DFT results

crystal & symmetry & case & theory & result \\
\hline
Fe$_2$Co$_3$Ni$_2$ & C2/m & (100) slab, 3.8 Å thick film & r²SCAN & magnetization M 1.9 μ_B/atom \\
Ta$_2$WGe$_6$ & C222 & (001) slab, 20.1 Å thick film & HSE06 & calculated band gap 0.0 eV \\